Calculated properties

* monoclinic RhSi2 (C2/m), Co_Rh (site 2 of 2), site fraction 1/12: DFT (r2SCAN) density of states within about 0.4 eV of the Fermi energy 0.250 states/eV per atom
* tetragonal Ga7CuBa2 (P4mm), neutral V_Ba (next to 4 Cu and 12 Ga), supercell size: 30 atoms: EV93 density of states within about 0.4 eV of the Fermi energy 0.395 states/eV per atom
* monoclinic ZrHfS3 (C2/m): DFT (r2SCAN) density of states within about 0.4 eV of the Fermi energy 0.392 states/eV per atom
* monoclinic NiPd3 (C2/m), Fe_Pd (site 1 of 3), site fraction 1/24: DFT-PBEsol density of states within about 0.4 eV of the Fermi energy 1.428 states/eV per atom, spin polarisation of the electronic states near the Fermi level -39.70 %, net μ_spin per cell 16.2 μ_B, highest spin magnetic moment among all atomic sites 3.233 μ_B
* hexagonal Sn6V6Y (P6/mmm), In_Sn (6-fold site), 5.56% In substitution: OFR2 density of states within about 0.4 eV of the Fermi energy 0.640 states/eV per atom
* Mg5NbO6 (C2/m): DFT-PBEsol density of states within about 0.4 eV of the Fermi energy 0.569 states/eV per atom
* MAX-phase GaNb2C, Au_Nb, site fraction 1/16: TASK density of states within about 0.4 eV of the Fermi energy 0.371 states/eV per atom
* Se (Pm-3m): HISS density of states within about 0.4 eV of the Fermi energy 0.410 states/eV per atom
* orthorhombic Nb7TaN5 (Amm2): hybrid DFT (HSE06) density of states within about 0.4 eV of the Fermi energy 0.420 states/eV per atom
* rhombohedral Ta3TiMg3N8 (R-3m): DFT (r2SCAN) density of states within about 0.4 eV of the Fermi energy 0.168 states/eV per atom
* monoclinic AlCdAg2Te4 (C2): rMS-RPBEl density of states within about 0.4 eV of the Fermi energy 0.519 states/eV per atom
* triclinic AgNiSr3 (P-1), neutral V_Ni, supercell size: 30 atoms: DFT (r2SCAN) density of states within about 0.4 eV of the Fermi energy 0.816 states/eV per atom
* Zr2Sn (P4/nmm): hybrid DFT (HSE06) density of states within about 0.4 eV of the Fermi energy 0.643 states/eV per atom
* hexagonal NiLaSb (P6_3/mmc), Si_Sb, site fraction 1/8: mBEEF density of states within about 0.4 eV of the Fermi energy 0.537 states/eV per atom
* rhombohedral BiSc3N (R-3m): TM density of states within about 0.4 eV of the Fermi energy 0.923 states/eV per atom
* orthorhombic Au2Pd6Nb (Immm): DFT-PBEsol density of states within about 0.4 eV of the Fermi energy 0.506 states/eV per atom, energy relative to the composition-weighted average of NbPd8 and NbAu8 in their I4/mmm forms -77.44 meV atom⁻¹
* cubic ZnNiAs (F-43m), Pd_Ni, site fraction 1/8: HISS density of states within about 0.4 eV of the Fermi energy 0.308 states/eV per atom
* tetragonal NiPt4Ca2Ge3 (P-4m2), neutral V_Ca, supercell size: 30 atoms: r²SCAN+SOC density of states within about 0.4 eV of the Fermi energy 0.613 states/eV per atom
* tetragonal ZnRhMg (I4mm): r²SCAN+SOC density of states within about 0.4 eV of the Fermi energy 0.272 states/eV per atom
* tetragonal Al3Co2Ti (P4/mmm): vdW-DF3-opt2 density of states within about 0.4 eV of the Fermi energy 0.601 states/eV per atom
* hexagonal Rh3Ir3Ti2 (P-6m2), neutral Ir_Rh, supercell size: 24 atoms: DFT-PBEsol density of states within about 0.4 eV of the Fermi energy 0.832 states/eV per atom
* monoclinic In4AuPd7 (Cm), far configuration: N12 density of states within about 0.4 eV of the Fermi energy 0.344 states/eV per atom
* monoclinic Cu4Hf3Si4 (C2/m), neutral H_i, supercell size: 33 atoms: DFT-PBEsol density of states within about 0.4 eV of the Fermi energy 0.380 states/eV per atom
* Y8CuSe7 (I4/mmm), P substituting for Se (site 2 of 2), 1 in 14: DFT (r2SCAN) density of states within about 0.4 eV of the Fermi energy 0.418 states/eV per atom